Calculations on C12H16N6O6 (space group P2_1/c) with HSE06 yield a calculated band gap of 3.05 eV.

With HSE06, we obtain for Cr8Mn3CuSe16 (space group R3m) a calculated band gap of 0.00 eV.

Calculations on SrGeF6 (strontium hexafluorogermanate) (space group R-3) with HSE06 yield a calculated band gap of 8.79 eV.

With r2SCAN, we obtain for In2AuLa2 (space group C2/m) a calculated band gap of 0.00 eV.